First-principles data

- the transition state of the gas-phase protolysis Ir(acac)3 + CH3OH → Ir(CH3O)(acac)2 + Hacac, singlet path; Hacac: acetylacetone (enol), acac: acetylacetonate: ωB97X-D3(BJ) interatomic distance R(Ir-O) of the cleaving bond 2.08 Å, bond order (Mayer) of the Ir–O bond undergoing cleavage 0.39, interatomic distance R(H-O) of the cleaving bond 2.10 Å, bond order (Mayer) of the H–O bond undergoing cleavage 0.00, d(Ir–O) of the forming bond 1.99 Å, Mayer bond order of the incipient Ir···O bond 0.69
- baddeleyite-type HfO2, lanthanum-carbon pair (La_Hf–C_O), charge 0, spin 1/2, on the O site with 4 Hf at a mean 2.20 Å, about C1 symmetry, nucleus: O with 4 Hf at 2.12 to 2.35 Å, 2.6 Å from the atom with the most spin: HSE06 hybrid DFT atomic p spin population ρ_p (PAW sphere) 0.020 electrons
- cycloocta-1,5-diene adlayer on Ir(100), 1.86 nm² cell, cod: 1,5-cyclooctadiene: rev-vdW-DF2 (remark: at best metastable in rev-vdW-DF2) electron work function at a surface coverage of 2.1 nm⁻² 4.08 eV, average net Bader charge on each adsorbate at 2.1 nm^-2 -0.23 e
- free-standing β-Ga2O3 (100) slab (C2/m phase) with 6 cation layers, indexed on a 12.2 × 3.0 × 5.8 Å cell, 2×1 cell, bare, doped with 2 N for O and 1 O vacancy per 35 Å² cell, dopants in the outermost cation layer: r²SCAN+rVV10 (remark: not checked against measurements) dissolution energy of N from NH3 with formation of H2O 2.367 eV per N, Δ(E_vac,near − E_vac,far) on doping (faces near to and far from the dopants) 0.77 eV
- amorphous-phase Ta2O5, reaction Ta-O + HCl → Ta-Cl + H-O of one molecule with one Ta-O bond, averaged over 3 representative bonds: r²SCAN+rVV10 (remark: this method missed its lab check on reaction energies; a learned potential made the glass; the search is unsure in glasses with a metal; many such bonds gave no path; at some sites the attacked bond doesn't fully break) overall reaction energy from the free gas molecule and guest-free glass to the product (negative if downhill) 1.07 eV
- the reaction Al(CH3)2Cl* → Al(CH3)Cl* + CH3* on Al-terminated NiAl(100): harmonic transition-state theory on optB88-vdW//rev-vdW-DF2 (remark: the same calculation in rev-vdW-DF2 missed its lab check on barriers; it probably has a faster way to split) log₁₀ of the forward rate constant k_f (s⁻¹) at 200 °C 12.4, log₁₀ of the forward rate constant k_f (s⁻¹) at 300 °C 12.4, log₁₀ of the forward rate constant k_f (s⁻¹) at 400 °C 12.4, log10 of the reverse rate constant in s⁻¹ at 300 °C, per site at unit coverages 7.4, reactive sticking coefficient at 300 °C (log10) 0.0
- SiHCl3(a) → SiHCl2(a) + Cl(a) on Si-terminated t-MoSi2(112) predosed to a coverage of 19.4 Mo atoms/nm², surface cell area 1.24 nm²: harmonic transition-state theory on RPBE//rev-vdW-DF2 (remark: an adsorbed state may be short-lived; it may split as it lands; no saddle was found on the path; further bonds break past the saddle) log₁₀ of the forward rate constant k_f (s⁻¹) at 200 °C 7.6, log₁₀ of the forward rate constant k_f (s⁻¹) at 300 °C 8.6, log₁₀ of the forward rate constant k_f (s⁻¹) at 400 °C 9.3
- alpha-quartz SiO2 [P3221], Tc on Si's site, net spin 1 μB at charge +2 and 2 μB at charge +1: DD-r²SCAN (remark: such values missed their lab check) spectral width of the emission at T = 0 K (e⁻ capture, initial q = +2) 0.67 eV
- amorphous-phase InGaZnO4, reaction In-O + H2 → In-H + H-O of one molecule with one In-O bond, one representative bond of length 2.19 Å between the attacked In (bound to 6 O) and the departing O (bound to 4 In, at 108°, 112° and 139° to the bond): transition-state theory on r²SCAN+rVV10 (remark: not checked against measurements; a learned potential made the glass; other bonds change too; the search is unsure in glasses with a metal; reducing the cations instead may be far more favourable; no tunnelling or back reaction) log10(k/s⁻¹) at 400 °C, with the molecule already next to the bond 6.6, reaction rate per bond at 400 °C in equilibrium with a gas reservoir at 1 bar (log10 of the value in s⁻¹) -5.5, log10(k/s⁻¹) at 900 °C, with the molecule already next to the bond 9.3, reaction rate per bond at 900 °C in equilibrium with a gas reservoir at 1 bar (log10 of the value in s⁻¹) -0.2
- amorphous La2Si2O7 with one added In atom, E_F at midgap: HSE06 on r²SCAN geometries (remark: not checked against measurements; a learned potential made the glass) lowest-energy charge state 1 e
- O vacancy with added N near the amorphous Al2O3/amorphous InGa3Zn2O8 interface, a-Al2O3 side of interface 1, d = 1.2 Å: HSE06 hybrid DFT (remark: one site in one model; the passivant doesn't stay bonded at the defect; this method missed its lab check) 14N isotropic hyperfine interaction at the main spin-bearing atom, charge state +4 17.2 MHz
- an O vacancy with added 2 F near the interface of amorphous HfO2 on amorphous Al2O3, 0.1 Å into the amorphous Al2O3 from interface 1: r2SCAN meta-GGA (remark: one site in one model; includes a wider rearrangement of the stack; its depth differs with its charge; not checked against measurements) binding energy (positive if bound) relative to 2 separate atoms of interstitial F 5.2 Å into the amorphous HfO2, Fermi level at the CBM of amorphous HfO2 -0.48 eV
- gaseous Sn(OH)(Me-amd), name: (N,N'-dimethylacetamidinato)(hydroxo)tin: CCSD(T)//ωB97X-D3(BJ) (remark: not checked against measurements) vertical ionization potential 8.00 eV, AIE 7.50 eV, EA_ad (rearranged anion structure) 0.22 eV, vertical detachment energy of the rearranged anion 1.29 eV
- a-InZnO (In:Zn = 1:3), O atom (bonded to 1 In and 3 Zn; 3.03 Å from the defect) at interstitial H (charge +1; as a hydroxyl; nearest metals Zn at 2.3 Å, Zn at 2.4 Å, In at 2.7 Å, Zn at 2.9 Å and Zn at 3.2 Å): LAK on r²SCAN geometries (remark: such values missed their lab check; a learned potential made the glass; includes a lasting rearrangement of the glass; the sign means little, as η is near 1) ¹⁷O quadrupole coupling constant (C_Q) -2.22 MHz
- non-crystalline In–Ga–Zn oxide with [In]:[Ga]:[Zn] = 2:3:1, In atom (bonded to 4 O and 1 H; to 4 O without the defect; 1.87 Å from the defect) at an O vacancy holding two H (charge +2; as one H on metal and a hydroxyl; the missing O was bonded to 2 In and 1 Ga; nearest metals Ga at 1.8 Å, In at 2.1 Å, In at 2.5 Å, Ga at 2.9 Å and Zn at 3.1 Å): LAK on r²SCAN geometries (remark: such values missed their lab check, which had only other elements; a learned potential made the glass) ¹¹⁵In NMR quadrupolar coupling parameter C_Q -389 MHz
- conversion of surface-bound HCHO to surface-bound HCO and one H adatom on Ru(0001) with acac preadsorbed at an areal density of 2.5 nm⁻², 1.59 nm² cell, acac: acetylacetonate: optB88-vdW//rev-vdW-DF2 (remark: the same calculation in rev-vdW-DF2 missed its lab check on clean surfaces' barriers) intrinsic activation energy of the surface step, from the adsorbed reactant 0.49 eV
- SiH3 adsorbed on Si-terminated Mo3Si(110) precovered with 4.4 Cl per nm², 1.35 nm² cell: rev-vdW-DF2 d_min(Si_ads-Si_surf) 2.33 Å, nearest surface Mo distance from adsorbate Si 2.48 Å, nearest surface Mo distance from adsorbate H 1.78 Å, max. Si-H bond length (adsorbate) 1.85 Å
- wurtzite GaN [P63mc], interstitial Mo, charge +2, spin 1, about Cs symmetry, nucleus: Ga with 4 N at 1.93 to 1.96 Å, 3.88 Å from the atom with the most spin: HSE06 hybrid DFT (remark: the isotropic part lacks core polarization) isotropic hyperfine parameter a(⁶⁹Ga) 29.9 MHz, b(⁶⁹Ga) (axial hf term, A∥ = a + 2b) 2.18 MHz
- Ta3N5 [Cmcm], Co on Ta's site, on the 4c site with 6 N neighbours at a mean 2.08 Å: r²SCAN with HSE06 band edges (remark: less sure for a partly filled d or f shell; this method missed its lab check) E(3+/2+) - E_VBM 1.10 eV, E_CBM - E(3+/2+) 1.17 eV, E(2+/2-) - E_VBM 1.21 eV, E_CBM - E(2+/2-) 1.06 eV, E(2-/3-) - E_VBM 1.31 eV, E_CBM - E(2-/3-) 0.96 eV
- the aqueous cleavage of the Si-Si bond of SiF3-SiH(SiH3)2 (a cluster model of silicon) by HF2⁻, 3 further explicit waters, etchant at 1 mol/L, associative path: r²SCAN-D4/SMD//B3LYP-D4 (remark: this method missed its lab check) reactant-complex free energy at 25 °C, referenced to the free reactants 20.0 kJ/mol, free-energy difference at 25 °C (first intermediate, an adduct, minus separated reactants) -26.6 kJ/mol, ΔG‡ of TS2 (Si–F bond making with H transfer, 25 °C) measured from the separated reactants -2.2 kJ/mol, G(INT2, adduct) − G(separated reactants) at 25 °C -20.5 kJ/mol, Gibbs energy of the third transition state relative to the separated reactants (Si-Si breaks and 2 H transfers, 25 °C) 13.0 kJ/mol, free energy of the product complex with respect to the isolated reactants at 25 °C -139.2 kJ/mol
- adsorbate-free Y2O3(111) in the bixbyite structure, C atom (in C2H5S; bonded to 2 H, C and S) of reacted EtSH (split into C2H5S (on Y) and H (on O)), adsorbed at an areal density of 0.52/nm²: r²SCAN on r²SCAN+rVV10 geometries (remark: other products may be lower) Bader effective charge of carbon in the ground state -0.02 e, final-state partial charge on C from Bader analysis, including the charge of the core hole -1.06 e, Bader electrons gained by the adsorbate upon core-hole creation (overestimates the charge transfer) 0.18
- protonolysis reaction Ti(CH3)Cl3(g) + N2H4(g) → Ti(NH2NH)(CH3)Cl2(g) + HCl(g): transition-state theory with Eckart tunneling on r²SCAN-D4//ωB97X-D3(BJ) (remark: the same calculation in ωB97M-V missed its lab check on rates) log10 rate constant (cm3 molecule-1 s-1, 100 °C, high-P limit) -13.8, log10 rate constant (cm3 molecule-1 s-1, 200 °C, high-P limit) -13.8, log10 rate constant (cm3 molecule-1 s-1, 300 °C, high-P limit) -13.9, log10 rate constant (cm3 molecule-1 s-1, 400 °C, high-P limit) -13.9
- ZrHfO4 [Pc], yttrium-carbon pair (Y_Zr–C_O), polar orthorhombic phase, Hf and Zr in alternate (001) planes, charge 0, spin 1/2, on the O site with 2 Hf and 1 Zr at a mean 2.11 Å, about C1 symmetry, nucleus: Hf with 6 O at 2.09 to 2.38 Å and 1 C at 2.21 Å, 2.21 Å from the atom with the most spin: DD-PBE0 on HSE06 geometries (remark: this charge is never the stable one; the isotropic part lacks core polarization) A_iso(¹⁷⁷Hf) 77.6 MHz, ¹⁷⁷Hf anisotropic hyperfine parameter b (A∥ = a + 2b) 10.4 MHz
- tetragonal GeO2, platinum on the germanium site, most stable geometry for each charge state: r2SCAN meta-GGA (remark: not checked against measurements) relaxation volume in charge state 0 5.1 Å³, rate of change of formation energy with (001) in-plane biaxial tensile strain at charge 0 -47 meV/%, dE_f/dε (uniaxial stress ∥ [100], tensile ε > 0, q = 0) -12 meV/%